Computed values

formula; space group; system; theory; remark; result
Sc2V2Ge2N; I4/mmm, #139; neutral vanadium antisite on the germanium site, 35-atom cell, μi = μi(pure element); DFT (PBEsol); -; formation energy 2.8 eV
HgMg2Se2Te; P3m1; -; HSE06 hybrid DFT; -; mean electron effective mass 0.13 m_e
GdDyV2O8; I-4m2, #119; -; DFT (PBEsol); -; largest spin moment on one atom 6.803 μB
HfZrS3Se; C2/m, #12; two-dimensional crystal, 2L; r²SCAN+D3(BJ); doubtful; mean electron effective mass 0.41 m_e
Zr3PdAl3Ge2; P31m, #157; silicon substitutional on germanium, on 1 of 6 sublattice sites; TM; doubtful: it includes the strain energy of another functional's geometry; substitution energy -0.3 eV
In7P2As4Sb; Cm, #8; -; r2SCAN meta-GGA; -; "lattice constant a 7.486 Å; lattice constant b 4.318 Å; lattice constant c 24.92 Å"
InGa3Al4Se8; P3m1; Fe substituting for Ga (site 3 of 3), 1 in 9; HSE06+D3(BJ); doubtful; theoretical widest gap near the Fermi level 1.151 eV
Mg3Zn8Al; Cm, #8; -; r²SCAN+D3(BJ); -; density of states within about 0.4 eV of the Fermi level 0.257 states/eV per atom
TiNbCu; P4/nmm, #129; -; r2SCAN meta-GGA; -; "lattice constant a 3.218 Å; lattice constant c 8.958 Å; density 7.316 g/cm³; mean distance to the nearest neighbour 2.676 Å; mean distance from Nb to its 14 nearest neighbours 2.969 Å"
Sc2Zr2Fe2SiGe3; Cm, #8; -; HSE06 hybrid DFT; -; theoretical band gap 0.0 eV
YHBrI; P6_3mc, #186; two-dimensional crystal, 4L; HISS; doubtful; ionization energy 6.5 eV
MoCrPt14; P4/mmm, #123; neutral platinum vacancy defect (site 2 of 5), calculated in a cell of 32 atoms; PBEsol+DMFT; doubtful: differences from other cells or methods may come from unequal k-meshes, smearings or other settings; "largest lasting moment of a d shell in the paramagnet 3.322 μB; largest instantaneous moment of a d shell 3.610 μB"
ilmenite-type MgGeO3; R-3; In substituting for Mg, 1 in 8; WC; doubtful: it includes the strain energy of another functional's geometry; substitution energy 4.9 eV
Sr3BiO6; R-3, #148; antimony substitutional on bismuth, on 1 of 4 sublattice sites; TASK; -; density of states within about 0.4 eV of the Fermi level 1.037 states/eV per atom
Mg2SnSiAs4; I-4, #82; (1 0 0) surface plane, 9.0 Å thin film; HSE06 hybrid DFT; -; theoretical band gap 1.5 eV
Zr2AuC; P2_1/m, #11; neutral gold vacancy defect, calculated in a cell of 32 atoms; r2SCAN meta-GGA; -; "mean outward shift of the defect site's first shell of neighbours -0.026 Å; largest shift of a host atom 0.138 Å"
GeBiGaTe4; C2/m; sheet, 1 layer; vdW-DF2; -; work function 5.5 eV
Hf2N2Se; P63/mmc; P substituting for N, 1 in 16; HSE06 hybrid DFT; -; "theoretical widest gap near the Fermi level 0.967 eV; theoretical gap between filled and empty levels 0.967 eV"
CaMg2Au2; P2/m, #10; silver substitutional on gold, on 1 of 12 sublattice sites; HSE06 hybrid DFT; -; density of states within about 0.4 eV of the Fermi level 0.393 states/eV per atom
RuCuO4; Pnc2, #30; titanium substitutional on ruthenium, on 1 of 4 sublattice sites; HISS; -; largest spin moment on one atom 1.729 μB
MgAg3ZnGa; P2_1/m, #11; (1 0 0) surface plane, 14.8 Å thin film; r2SCAN meta-GGA; -; work function 4.1 eV
CaRhBi; Pnma; -; HSE06 hybrid DFT; -; theoretical band gap 0.0 eV
HfNi6Sn; P4/mmm, #123; cadmium substitutional on tin, on 1 of 4 sublattice sites; rev-vdW-DF2; doubtful: the average over energy may be far from the value at the Fermi level itself, and can even change the other way; density of states within about 0.4 eV of the Fermi level 0.724 states/eV per atom
Ag2CuSnTe4; I-42m, #121; (1 0 0) surface plane, 9.2 Å thin film; r2SCAN meta-GGA; -; work function 5.0 eV